{"formula": "SiGa", "sg": "#186", "xc": "SevenNet-0 (machine-learned potential)", "remark": "doubtful: it relaxed to a cell whose proportions differ from the given one's by over 8%", "formation energy [eV/atom]": 0.13}
{"formula": "YSc₂In₂N₅", "sg": "#44", "case": "-1% biaxial strain in the (001) plane", "xc": "DFT-LDA", "remark": "doubtful", "average electronic part of the relative permittivity": 9.963, "polarization-averaged long-wavelength refractive index": 3.156}
{"formula": "Rb₂S₃", "sg": "#36", "xc": "GGA-PBE", "directionally averaged hole effective mass (harmonic mean) [m0]": 2.691}
{"formula": "Pb₂ZrSnO₆", "sg": "#99", "case": "at 7.5 GPa", "xc": "GGA-PBE", "remark": "doubtful: it includes the strain energy of another functional's geometry", "enthalpy with the Fm3̄m phase taken as zero [meV per atom]": -4.65}
{"formula": "Ga₆AlP₃As₄", "sg": "#160", "xc": "PET-OMat-S (machine-learned potential)", "remark": "without LO-TO splitting", "highest-frequency Γ mode without LO–TO splitting [cm⁻¹]": 368}
{"formula": "InAlPSb", "sg": "#156", "case": "+2.25% biaxial strain in the (11-20) plane", "xc": "GGA-PBEsol", "a-axis length [Å]": 4.305, "c [Å]": 7.124, "ρ_calc [g/cm3]": 4.359, "mean NN distance [Å]": 2.515, "shortest Sb–neighbor distance in the first coordination shell [Å]": 2.653, "maximum first-shell bond length around antimony [Å]": 2.865}
{"formula": "ZrTi₂VSi₄", "sg": "#47", "xc": "GGA-PBEsol", "N(E) within ~0.2 eV of EF [states/eV per atom]": 0.581}
{"formula": "InGa₄As₅", "sg": "#119", "xc": "GGA-PBEsol", "a-axis length [Å]": 4.061, "c [Å]": 28.80, "ρ_calc [g/cm3]": 5.371, "mean NN distance [Å]": 2.475}
{"formula": "TiWVC2", "sg": "R3m", "case": "+3.6% biaxial strain in the (0001) plane, other dimensions held", "xc": "PET-MAD-S 1.6 (machine-learned potential)", "E_strained − E_unstrained [meV per atom]": 44.23, "average in-plane normal stress (+ tensile, − compressive) [GPa]": 16.81}
{"formula": "Al₄P₂AsSb", "sg": "#25", "case": "at 8 GPa", "xc": "DFT-LDA", "minimum optical phonon frequency ω_min at the Γ point (imaginary modes negative) [cm⁻¹]": 57.96}
{"formula": "TaMoSe₃Te", "sg": "#156", "xc": "GGA-PBE", "N(E) within ~0.2 eV of EF [states/eV per atom]": 0.584}
{"formula": "LiOH", "sg": "#129", "case": "+2% biaxial strain in the (001) plane", "xc": "DFT-LDA", "computed lowest direct bandgap [eV]": 4.144}
{"formula": "Ti5Mo2C3N4", "sg": "Cm", "case": "+3% biaxial strain in the (001) plane, other dimensions held", "xc": "GGA-PBEsol", "N(E) within ~0.4 eV of EF [states/eV per atom]": 0.441, "average in-plane normal stress (+ tensile, − compressive) [GPa]": 17.90}
{"formula": "GeSi3O8", "sg": "P3", "case": "+2% biaxial strain in the (10-10) plane", "xc": "rigid-ion Morse (force field)", "E_strained − E_unstrained [meV per atom]": 8.118, "average in-plane normal stress (+ tensile, − compressive) [GPa]": 3.664}
{"formula": "LiAgF2", "sg": "R-3m", "xc": "SevenNet-0 (machine-learned potential)", "average volume per atom [Å3/atom]": 12.8}
{"formula": "RbBiO2", "sg": "R-3m", "xc": "SevenNet-l3i5 (machine-learned potential)", "formation energy [eV/atom]": -1.25}